According to AM05, monoclinic Mg4CdSe3Te2 (Cm) has an electron effective mass m* of 0.17 m₀.
At the LAK level, NaLiMoO4 (I-4) shows an electron effective mass m* of 2.18 m₀.
According to TM, orthorhombic Hf2CaSrO6 (Pmn21) has an electron effective mass m* of 0.76 m₀.
According to PBEsol, monoclinic Mg2Cd4SeTe5 (Cm) (on the lattice of Hg4Mg2SeTe5) has an electron effective mass m* of 0.09 m₀.
At the r²SCAN+rVV10 level, monoclinic ScBi2SbTe6 (Pm) (remark: doubtful) shows an electron effective mass m* of 0.35 m₀.
At the PBEsol level, tetragonal InAuS2 (P42/m) (+1% biaxial strain in the (001) plane) (remark: doubtful: it relaxed to a cell whose proportions differ from the given one's by over 8%) shows an electron effective mass m* of 0.92 m₀.
According to GLLB-SC, triclinic Zn6S2Te3Se (P1) (at 1 GPa) has an electron effective mass m* of 0.13 m₀.
According to SCAN+rVV10, monoclinic C3H8ClNO4 (P21/c) (at 4 GPa) has an electron effective mass m* of 1.37 m₀.
According to r²SCAN-L, CO2-III (Cmce) (+2.4% uniaxial strain along [100]) has an electron effective mass m* of 0.74 m₀.
According to r2SCAN, rhombohedral HfSrF6 (R-3) has an electron effective mass m* of 0.66 m₀.
According to LDA, rhombohedral Sb2S3 (R-3c) (at 1 GPa) has an electron effective mass m* of 0.27 m₀.
According to r2SCAN, orthorhombic CdCa3O4 (Pmmm) has an electron effective mass m* of 0.37 m₀.
According to r2SCAN, triclinic Hg2ZnMg3S4Se2 (P1) has an electron effective mass m* of 0.21 m₀.
At the WC level, monoclinic AuSrO2 (C2/m) (-0.5% uniaxial strain along [010]) shows an electron effective mass m* of 0.45 m₀.
At the r²SCAN+D4+SOC level, orthorhombic C2N2O2Se (Pnma) (at 1 GPa) shows an electron effective mass m* of 2.08 m₀.
According to PBEsol, monoclinic BiSr2SbO4BrCl (Pm) (at 8 GPa) has an electron effective mass m* of 0.64 m₀.
According to PBEsol, tetragonal SnCs2Cl3Br (I4mm) has an electron effective mass m* of 0.24 m₀.
At the rev-vdW-DF2 level, hexagonal PF3 (P63) (at 2 GPa) (remark: doubtful) shows an electron effective mass m* of 1.89 m₀.
At the r²SCAN+D4 level, β-GaS (P63/mmc) (+0.75% uniaxial strain along [11-20]) shows an electron effective mass m* of 0.48 m₀.
According to PBEsol, monoclinic Pb7STe6 (C2/m) (+0.5% biaxial strain in the (001) plane) (remark: doubtful) has an electron effective mass m* of 0.17 m₀.
At the PBEsol level, monoclinic FeKSe2 (C2/c) (+1.5% biaxial strain in the (001) plane, other dimensions held) (remark: doubtful) shows an electron effective mass m* of 2.25 m₀.
According to mBJ+SOC, monoclinic Al8PAs3Sb4 (C2) (remark: doubtful) has an electron effective mass m* of 0.39 m₀.
According to r²SCAN+rVV10, rhombohedral Be2BO3H (R-3c) (-1.5% biaxial strain in the (0001) plane) has an electron effective mass m* of 1.25 m₀.
At the r2SCAN level, triclinic Zr3HfO8 (P1) (+1.5% biaxial strain in the (001) plane, other dimensions held) (remark: doubtful) shows an electron effective mass m* of 1.97 m₀.
According to HSE06, tetragonal AuLa2LiO2Te2 (P-4m2) (on the lattice of LiLa2AuO2Se2) has an electron effective mass m* of 0.33 m₀.
At the r2SCAN level, rhombohedral WSc6O12 (R-3) (at 4.5 GPa) (remark: doubtful) shows an electron effective mass m* of 4.53 m₀.
At the LDA level, monoclinic Sc2Ba2O5 (C2/m) shows an electron effective mass m* of 0.96 m₀.
At the BEEF-vdW level, murdochite-type MnMg6O8 shows an electron effective mass m* of 1.64 m₀.
According to r²SCAN+D3(BJ), orthorhombic C6H18AlCl3N2 (Pnma) (-1% uniaxial strain along [100]) has an electron effective mass m* of 1.18 m₀.
At the r²SCAN+rVV10 level, orthorhombic Mg4PbS3Se2 (Imm2) shows an electron effective mass m* of 1.19 m₀.
According to HSE06+D3, monoclinic C6H6N2O4S (Cc) (remark: doubtful) has an electron effective mass m* of 4.58 m₀.
At the PBEsol level, In2GaAlP4 (R3m) (-1.6% biaxial strain in the (0001) plane) shows an electron effective mass m* of 0.11 m₀.